Computed values

According to r2SCAN-L, MgIrNiIn [F-43m] has an energy of formation of -0.27 eV per atom. At the GLLB-SC level, BiCuRb2Cs3Sb [R3m, No. 160] (remark: doubtful) shows a hole mass (harmonic mean over directions) of 1.428 m_e. According to DFT-r2SCAN, ScAl4N5 [Immm] (-3.6% biaxial strain in the (001) plane) has a volume of 8.4 Å³ per atom. According to DFT (LDA), Co2MgB2 [I4/mmm, No. 139] has a volume of 9.3 Å³ per atom.